According to mBEEF, the (100) face of calcium manganese antimonide (CaMnSb2) (P4/nmm) (film thickness 8.6 Å) (remark: not the ground state) has a density of states within about 0.2 eV of the Fermi energy of 0.493 states/eV per atom, a spin polarization around the Fermi energy of 40.41 % and a largest single-site spin moment (m_max) of 3.542 μB.

According to r²SCAN, the (10-10) face of Sc4AgCu2Ga intermetallic (R-3m) (film thickness 6.7 Å) has a density of states within about 0.2 eV of the Fermi energy of 0.847 states/eV per atom.

At the r2SCAN+SOC level, the (11-20) face of yttrium zirconium phosphide (YZrP2) (R-3m) (film thickness 13.3 Å) shows a density of states within about 0.2 eV of the Fermi energy of 0.436 states/eV per atom.

According to GGA-PBEsol, the (100) face of CrIr2Rh intermetallic (I4/mmm) (film thickness 3.8 Å) has a density of states within about 0.2 eV of the Fermi energy of 1.622 states/eV per atom and a spin polarization around the Fermi energy of 0.25 %.